DFT results

| formula | symmetry | case | theory | remark | result | observed |
|---|---|---|---|---|---|---|
| Ni2ZrYP2 | P-3m1, No. 164 | spin-orbit: if heavy | phonons alone in r²SCAN, at 300 K | - | ρph(300 K) 25.32 micro-ohm cm; r2SCAN electron mean free path at 300 K, including any spin-orbit correction 7.3 nm | - |
| DySCl | P21/c, No. 14 | - | HSE06 | 4f levels left out | calculated smallest direct band-gap energy Eg,dir 3.77 eV | - |
| Ag2HgGeTeSe3 | Cm | (11-1) surface | r²SCAN+rVV10 | perhaps lowered by a distortion | surface energy per unit area 0.38 J m-2 | - |
| TiHf2N3 | P-3m1, No. 164 | - | r²SCAN | - | B0 275 GPa | - |
| LuLi3Br6 | C2, No. 5 | - | r²SCAN | - | total magnetic moment per atom 0.00 Bohr magnetons per atom | - |
| La2Te | I4/mmm | (112) surface | PBEsol | - | work function Φ 2.86 eV | - |
| In2MgGeN4 | I-42m, No. 121 | - | r²SCAN+rVV10 | - | B0 152 GPa | - |
| Ho3CrO6 | R-3 | - | r²SCAN | - | G-modulus 69 GPa; Young's modulus 183 GPa | - |
| hcp Fe | - | - | r²SCAN | - | total magnetic moment per atom 2.77 Bohr magnetons per atom | Fe (phase not stated): saturation moment per atom 2.22 μB (bulk crystalline) |
| CrMn2Pb2O9 (012) surface | P-1, No. 2 | - | r²SCAN+U | - | surface energy per unit area 0.64 J m-2 | - |
| CoSc7Cl12 | R-3 | - | r²SCAN+rVV10 | - | formation energy per atom -2.13 eV per atom | - |
| FeLiSi | P21/m, No. 11 | double counting: fixed, bands: r2scan, kelvin: 600, wavelength: 5000 | r²SCAN+DMFT at 600 K with a fixed double counting, paramagnetic, from the conductivity under 0.5 eV | - | ħω_p (DMFT, σ(ω) integrated from 0 to 0.5 eV) 3.50 eV | - |
| ThRh2In2 | Cmc21 | - | r²SCAN, for the best-conducting or the mean polarisation | above a zero of ε1 at 0.32 eV that is too damped to count | lowest plasmon energy for the most conductive or the average polarisation 13.54 eV | - |
| OsCs3O4 | Pnma, No. 62 | - | r²SCAN | - | formation energy per atom -1.50 eV per atom | - |
| Rb2Cu9CdV6O26 | Pm | - | r²SCAN+U | - | ρ 4.79 g/cm^3; energy relative to competing phases 11 meV atom⁻¹ | - |
| Ba3(BO3)P | P63/mmc | (11-24) surface | r²SCAN | - | valence band maximum below the vacuum level 1.87 eV | - |
| Nb2O14S3 | Pna21, No. 33 | - | r²SCAN+rVV10 | - | ρ 3.36 g/cm^3; energy relative to competing phases -58 meV atom⁻¹; cohesive energy (E_coh) 5.21 eV per atom | - |
| Ti8N5 | P-4m2 | (001) surface | r²SCAN | - | surface energy per unit area 1.82 J m-2 | - |
| SnYGe | Cmcm, No. 63 | - | r²SCAN+rVV10 | - | G-modulus 47 GPa; Young's modulus 117 GPa | - |
| Co3MnSi4 | R3, No. 146 | - | r²SCAN | - | mean atomic volume 10.8 Å^3/atom | - |
| C2H5N3S2 | P21/c | - | TASK | - | calculated bandgap energy 3.25 eV | - |
| BaCa2MgSi2O8 | P-3 | (0001) surface | r²SCAN | - | surface energy per unit area 1.07 J m-2 | - |
| GaIn7O12 | C2/c, No. 15 | - | r²SCAN | - | total magnetic moment per atom 0.00 Bohr magnetons per atom | - |
| Zr3Si (111) surface | P42/n, No. 86 | - | r²SCAN | - | work function Φ 3.53 eV | - |
| BaBS3 | P21/c, No. 14 | - | G0W0 with the Bethe-Salpeter equation (from r²SCAN) | - | lowest direct excitonic transition energy from G₀W₀ and the Bethe–Salpeter equation 3.30 eV; calculated exciton binding energy included in the optical gap 1.23 eV | - |
| IrScGe | Pnma, No. 62 | - | Meep, on r²SCAN | - | wire-grid polarizer extinction ratio at 365 nm 34.9 dB; pass-axis transmittance of the wire grid at 365 nm 64 % | - |
| Pd5BiAs | P4/mmm | - | r²SCAN | - | B0 140 GPa | - |
| rock-salt GeTe (311) surface | - | - | r²SCAN+rVV10 | - | surface energy per unit area 0.42 J m-2 | - |
| Cu3Au-type Pt3Mn | - | - | r²SCAN, with independent particles | - | thin-film extinction coefficient (k) at λ = 248 nm 2.45; optical constant n of the film at a wavelength of 248 nm 1.11 | - |
| BiSnHo | Cmcm, No. 63 | - | r²SCAN+rVV10 | - | B0 65 GPa | - |
| InNaSi2O6 pyroxene | - | - | HSE06 | - | lattice thermal conductivity (LTC) along the highest-LTC direction, HSE06-BTE, 300 K 6.03 W/(m K) | - |
| alpha-Zr (10-13) surface | P63/mmc, No. 194 | - | r²SCAN | - | surface energy per unit area 1.89 J m-2 | Zr (α (hcp), P63/mmc): mean surface energy 1.9 J/m² |